Calculated properties

When Mg/Si co-doped rocksalt Al0.67Sc0.33N with 2.08% Mg and 2.08% Si on the cation sites (zero external stress, random alloy modelled by one Al30Sc16SiMgN48 SQS) is calculated with r2SCAN+rVV10, the volume per cation site is 18.71 Å³.
We ran r2SCAN with semicore states on a Ga atom (bonded to 5 O at 1.89 to 1.97 Å) in amorphous GaZnO_x (Ga/Zn = 5/1) (non-defective cell, melt-quench realization 3) (remark: such values missed their lab check; a learned potential made the glass) and found that its quadrupole coupling C_Q of ⁷¹Ga is 19.0 MHz.
We ran rev-vdW-DF2 on a single Ni adatom on a free-standing 2H WS2 monolayer with 2% in-plane biaxial compression (remark: not checked against measurements) and found that its formation energy when neutral (from fcc Ni) is 1.78 eV.
We ran r2SCAN+rVV10 on Cr_1 on monolayer MoSe2 (remark: this method missed its lab check on metal adatoms) and found that its adsorption energy from the free atom (negative if bound) is -1.152 eV.
When a cadmium substitutional on aluminum (CdAl) in corundum (aluminium oxide) (charge +1, spin 1, about C3 symmetry, nucleus: O with 3 Al at 1.88 to 2.01 Å and 1 Cd at 2.15 Å, with the most spin, mean of 3 alike) is calculated with DD-PBE0 on HSE06 geometries, the isotropic ¹⁷O hyperfine coupling a is -18.2 MHz, the axial ¹⁷O hyperfine coupling b (A∥ = a + 2b) is -25.3 MHz, the quadrupole coupling eQVzz/h of ¹⁷O is -5.01 MHz and the net spin on the atom (in its Voronoi cell) is 0.292 electrons.
When the gas-phase ion-pair formation e⁻ + Hf(vinyl)(NMe2)3 → Hf(vinyl)(NMe2)2⁺ + NMe2⁻ + e⁻ is calculated with B2GP-PLYP-D3(BJ)//ωB97X-D3(BJ) (remark: not checked against measurements), the thermochemical threshold energy at 0 K is 9.16 eV.
We ran r2SCAN+rVV10 on the band of the S-H stretch of weakly hydrogen-bonded SH bonded to Zn (one mode per cell) on ZB ZnS(110) at a coverage of 1 H2S per top-layer Zn (2/3 as H2S*, 1/3 as SH* + H*) (1.2 nm² supercell) and found that its harmonic wavenumber is 2567 cm-1 and its harmonic wavenumber with D in place of H is 1843 cm-1.
We ran DD-RSH-CAM on an antimony substitutional on germanium (SbGe) in triclinic ordered GeSe0.25S0.75 in P-1 (ordered alloy, Wyckoff position 2i, coordinated by 3 S at an average distance of 2.44 Å) and found that its distance from the Sb atom to its nearest neighbour, S (charge +1) is 2.49 Å, its displacement of the Sb atom from the lattice site (charge +1) is 0.04 Å, its distance from the Sb atom to its nearest neighbour, S (charge -1) is 2.55 Å and its displacement of the Sb atom from the lattice site (charge -1) is 0.72 Å.
When substitutional Cu_Si at the coincidence boundary between B20 CoSi (001) and TaN (0001) in the WC structure with Ta termination (interfacial solute density of one atom per 1.54 nm², 8:21 surface cells in coincidence at 0°, TaN side strained by -0.5% and -1.5%) is calculated with RPBE (remark: the same calculation in r2SCAN missed its lab check; an idealized interface, with no sites tried inside the TaN; the interface was relaxed in a higher electronic state; the host has moments that may be an artifact; the conductor would break within itself first), the Rice-Wang change in the work of separation per solute atom (negative if embrittling) (solute on the TaN fracture surface) is 1.00 eV.
We ran r²SCAN on tetragonal (P42/nmc) Hf0.5Zr0.5O2 co-doped with 3.12 at.% Ge and 3.12 at.% Ce (cation basis) (zero external stress, random alloy modelled by one Hf15Zr15GeCeO64 SQS) (remark: not checked against measurements) and found that its mean optical permittivity is 4.94.
We ran TASK on r2SCAN geometries on Ge (Fd-3m) with Cd on 1.56% of the Ge sites (6.8×10²⁰ cm⁻³) (periodic array of neutral dopants, at the undoped r2SCAN lattice, no spin-orbit coupling, conduction band edge taken at L) (remark: not checked against measurements) and found that its energy of the conduction valley at Γ relative to the band edge (undoped host) is -0.077 eV, its change on doping in the energy of the conduction valley at Γ relative to the band edge is 0.011 eV, its energy of the conduction valley at 0.81 of the way from Γ to X relative to the band edge (undoped host) is 0.439 eV and its change on doping in the energy of the conduction valley at 0.81 of the way from Γ to X relative to the band edge is -0.015 eV.
We ran r²SCAN on a Zn atom (bonded to 4 O; 3.22 Å from the defect) at an O vacancy holding one H (charge +1; as H on metal; the missing O was bonded to 1 Ga and 3 Zn; nearest metals Zn at 1.8 Å, Zn at 1.9 Å, Zn at 2.8 Å, Ga at 3.0 Å and Zn at 3.2 Å) in amorphous Ga-Zn oxide (Ga:Zn = 1:2) (remark: not checked against measurements; a learned potential made the glass; includes a lasting rearrangement of the glass; without the cell's charged background, about 0.2 eV higher per unit of positive charge; with the core hole its sign may differ) and found that its initial-state Zn 1s binding-energy shift (relative to its element's mean in the defect-free film) is -0.15 eV and its initial-state Zn 1s binding-energy shift (relative to the same atom without the defect) is -0.03 eV.
We ran r2SCAN+rVV10 on the band of the symmetric Si-Cl stretch of Cl bonded to Si (one mode per cell) at the reacting site after the step O-SiMe3* + SiCl4 → O-SiCl3* + SiMe3Cl (earlier: SiMe3(NMe2) binds at O-H and loses NMe2 as HNMe2) on α-cristobalite SiO2(101) with a single-silanol density of 4.9 nm⁻² (1.6 nm² supercell) (remark: the product may have lower forms; less sure, as it couples to atoms that were held) and found that its share of the named motion in the band is 77 %.
When the oxygen vacancy paired with a gallium substitutional on zirconium (VO–GaZr) in baddeleyite (zirconium oxide) (net charge -3, at the O lattice position having 3 Zr atoms 2.05 to 2.16 Å away) is calculated with r²SCAN (remark: such values missed their lab check), the initial-state O 1s binding-energy shift from the perfect crystal (one atom 3.3 Å from the defect's centre, the 4th highest in value of 4 sorts there) is -1.00 eV, the initial-state O 1s binding-energy shift from the perfect crystal (one atom 3.3 Å from the defect's centre, the 3rd highest in value of 4 sorts there) is -0.44 eV, the initial-state O 1s binding-energy shift from the perfect crystal (one atom 3.3 Å from the defect's centre, the 2nd highest in value of 4 sorts there) is -0.36 eV, the initial-state O 1s binding-energy shift from the perfect crystal (one atom 3.3 Å from the defect's centre, the highest in value of 4 sorts there) is -0.26 eV, the initial-state O 1s binding-energy shift from the perfect crystal (one atom 3.5 Å from the defect's centre, the lower in value of 2 sorts there) is -1.15 eV and the initial-state O 1s binding-energy shift from the perfect crystal (one atom 3.5 Å from the defect's centre, the higher in value of 2 sorts there) is -0.36 eV.
We ran r2SCAN on HSE06 geometries on an oxygen substitutional on nitrogen paired with an iron substitutional on gallium (ON–FeGa) in wurtzite gallium(III) nitride (charge +1, spin 5/2, about Cs symmetry, nucleus: Ga with 4 N at 1.94 to 1.95 Å, 3.2 Å from the atom with the most spin, mean of 2 alike) and found that its quadrupole coupling eQVzz/h of ⁶⁹Ga is -4.30 MHz and its net spin on the atom (in its Voronoi cell) is 0.012 electrons.
When the reaction SiF4(g) → SiF3* + F* (dissociative adsorption) at two bonded surface atoms (bare Ge and bare Ge) on otherwise H-covered Ge(110) (1.36 nm² cell) is calculated with transition-state theory on HSE06-D3(BJ)//r2SCAN+rVV10 (remark: r2SCAN+rVV10 missed its lab check on barriers; a higher saddle may lie on the way), the log10 of the rate of crossing the barrier in s⁻¹ (from the gas at 1 Torr, per free site, 300 °C) is -3.3, the log10 of the rate of crossing the barrier in s⁻¹ (from the gas at 1 Torr, per free site, 400 °C) is -2.5, the log10 of the rate of crossing the barrier in s⁻¹ (from the gas at 1 Torr, per free site, 500 °C) is -1.9, the log10 of the rate constant of crossing the barrier in s⁻¹ (from the adsorbed state, 300 °C) is 4.5, the log10 of the rate constant of crossing the barrier in s⁻¹ (from the adsorbed state, 400 °C) is 5.5 and the log10 of the rate constant of crossing the barrier in s⁻¹ (from the adsorbed state, 500 °C) is 6.3.
We ran GGA-PBEsol on flat-constrained layered hexagonal Al0.75Sc0.25N with 2.08% P substitution on the anion sublattice (zero external stress, random alloy modelled by one Al36Sc12PN47 SQS) (remark: not checked against measurements) and found that its lattice constant a is 3.410 Å and its lattice constant c is 4.292 Å.
When the first intermediate in the aqueous cleavage of the Si-N bond of Si(NH2)2(OH)-NHSiH3 (a cluster model of silicon nitride) by acid hydrolysis with H3O⁺ (1 further explicit water, etchant at 1 mol/L, associative path; at this point: adduct) is calculated with B3LYP-D4/C-PCM, the Si-N distance (bond to the leaving group) is 1.728 Å.
We ran rev-vdW-DF2 on the band of the antisymmetric Si-H stretch of SiH3 bonded to Si (2 modes per cell) at the reacting site after the step SiH3CH3(g) → SiH3* + CH3* (at the two atoms of one dimer (bare Si and bare Si)) on Si(001)-(2×1):H surface (termination intact outside the sites involved) (2.4 nm² supercell) (remark: the product may have lower forms) and found that its harmonic wavenumber (intensity-weighted mean) is 2138 cm-1.
When gaseous TiCpBr (name: bromo(cyclopentadienyl)titanium) is calculated with G0W0@ωB97X-D3(BJ)//ωB97X-D3(BJ) (remark: not checked against measurements), the binding energy of occupied level 7 (counted from the highest, with levels of like energy grouped) is 10.9 eV, the binding energy of occupied level 8 (counted from the highest, with levels of like energy grouped) is 13.7 eV, the binding energy of occupied level 9 (counted from the highest, with levels of like energy grouped) is 13.9 eV, the binding energy of occupied level 10 (counted from the highest, with levels of like energy grouped) is 14.3 eV, the binding energy of occupied level 11 (counted from the highest, with levels of like energy grouped) is 18.1 eV and the binding energy of occupied level 12 (counted from the highest, with levels of like energy grouped) is 18.6 eV.
When a Pca2_1 HfO2 (100) slab in vacuum (6 cation layers) (c as the polar axis, adsorbate-free 1×2 supercell of area 51 Å² containing 2 Lu_Hf and 1 V_O, dopants in the first cation layer from the surface) is calculated with PBEsol on r2SCAN+rVV10 geometries (remark: the same calculation in r2SCAN+rVV10 missed its lab check; the doped film is only metastable; the doped film is only metastable with the dopants in the middle; includes a rearrangement of a face with the dopants in the middle), the segregation energy from the film's middle (negative if favorable) is -0.400 eV per Lu.
When a bilayer of GaSe-type Ga2SeTe (Te-Ga-Ga-Se from the bottom) on SnSe2 midway between AbC AbbA and AbC BccB stacking (stacking order: bottom → top, anions: uppercase, in-plane lattices: strained to match) is calculated with optB86b-vdW (remark: not checked against measurements; rough, as the gap is nearly or fully closed; sensitive to the choice of valence shells), the energy relative to AbC AbbA stacking is 24.63 meV per unit cell and the interlayer spacing between the facing atomic planes is 3.321 Å.
We ran PBE0-D3(BJ)/SMD//B3LYP-D4 on the aqueous cleavage of the Si-N bond of the silicon oxynitride cluster model Si(OSiH3)(NH2)2-NHSiH3 by F⁻ with NH4⁺ (microsolvated by 3 additional H2O, c(preassociated etchant) = 1 mol/L, associative path) (remark: this method missed its lab check; the change with temperature is unreliable; probably overstates the barrier, as another protonated group would leave first; ωB97M-V's Si-N barriers are far below those from measured etch rates) and found that its log10 of the Eyring rate per bond in s⁻¹ (80 °C, 1 mol/L of preassociated etchant) is 4.5.
We ran HSE06 ΔSCF on r2SCAN+rVV10 geometries on a Hf atom (bonded to 4 N, and to 3 N of the surface) of intact adsorbed Hf(NEtMe)4 on pristine β-Si3N4(0001) (surface coverage 0.67 nm⁻²) (remark: its lab check passed, but had no case like this; the surface is metastable, as it has a lower form; partly dissociated, with a bond stretched by over 18%; its calibration, in a metal, may not carry over; less sure, as electrons probably drifted into a level that the hole pulls down; less sure for a transition metal in a compound) and found that its core-level Hf 4f7/2 binding energy (from the vacuum level of the adsorbate-free surface, calibrated to one measured line) is 22.15 eV.
When reacted Mo(CO)6 (split into C6MoO5 (on Al) and O (on Al)) on clean (111) surface of aluminum (surface coverage 0.91 nm⁻²) is calculated with r2SCAN on r2SCAN+rVV10 geometries (remark: other products may be lower), the work function with the adsorbate is 5.04 eV.
When the cleavage of the Y–O bond by H3PO4 in water for the Y(OH)F(H2O)-OY(OH)2(H2O) cluster model of Y2O3 (explicit solvation by 3 further H2O, 1 mol dm⁻³ etchant, mechanism in which the metal first coordinates the new ligand) is calculated with PBE0-D3(BJ)/SMD//B3LYP-D4 (remark: this method missed its lab check; the vibrations don't confirm a saddle; the metal has fewer neighbors than in many solids, so may react far more easily than its film; the metal may hold too few waters; ωB97M-V's barriers on metals are below measured ones; forms with a further bridge, which can be much lower, were left out), the Gibbs energy barrier at 25 °C (largest rise from the reactants or any minimum reached first) is 39.6 kJ/mol and the log10 of the Eyring rate per bond in s⁻¹ (25 °C, 1 mol/L of etchant) is 5.9.
We ran r2SCAN+rVV10 on wurtzite Zn0.67Mg0.33O:Sc with 12.5% cation-site substitution and 6.25% of cation sites vacant for charge compensation (zero external stress, random alloy modelled by one Zn23Mg16Sc6O48 SQS) (remark: not checked against measurements) and found that its static permittivity perpendicular to c (at fixed strain) is 7.56 and its static permittivity along c (at fixed strain) is 13.19.
When Hf migration by the vacancy mechanism in AuAl2 in Fm-3m (on Al's site, paired with a vacancy of Al) is calculated with PBEsol on r2SCAN geometries (remark: the same calculation in r2SCAN missed its lab check), the activation energy of diffusion at a fixed vacancy concentration is 0.82 eV.
We ran r²SCAN on the F-43m phase of ZnSe with Cl-for-Se substitution at 6.25% of the Se positions (doping level 1.4×10²¹ cm⁻³) (periodic neutral impurities, r2SCAN lattice of the undoped host, spin-orbit coupling neglected) (remark: not checked against measurements; the sampled k-points may miss some valleys) and found that its Fermi level above the conduction band edge is 1.338 eV.
We ran HISS on an O vacancy with added 2 F near the interface of amorphous HfO2 on amorphous InGa3Zn2O8 (0.1 Å into the amorphous HfO2 from interface 2) (remark: one site in one model; a metastable level in HSE06; includes a wider rearrangement of the stack; involves a charge at which the stack's own anions bond to each other; the same calculation in HSE06 missed its lab check) and found that its transition level above valence band of amorphous InGa3Zn2O8 (+2/+1) is 1.73 eV.
We ran r2SCAN molecular dynamics on the recoil ejection of Ag from the surface of bare Ag(100) slab (recoil atom: outermost Ag, Ag–Ag bonds to surface: 8, direction: outward normal, recoil energy: 3.781 eV, cell area: 1.33 nm², temperature: 0 K, trajectories: 1) and found that its force pulling the Ag back (at 204.38 fs) is 0.61 eV/Å and its force pulling the Ag back (at 264.38 fs) is 0.26 eV/Å.
When the reaction HfCp2Cl2* → HfCpCl2* + (Cp)* on Si-terminated HfSi(210) (axes b < c < a) is calculated with harmonic transition-state theory on rev-vdW-DF2 (remark: this method missed its lab check on barriers; DFT didn't follow the whole path), the log10 of the forward rate constant in s⁻¹ (200 °C) is 4.2, the log10 of the forward rate constant in s⁻¹ (300 °C) is 5.8, the log10 of the forward rate constant in s⁻¹ (400 °C) is 6.9, the log10 of the backward rate constant in s⁻¹ (300 °C, per site at unit coverages) is -2.1 and the log10 of the reaction probability per collision from the gas (300 °C) is 0.0.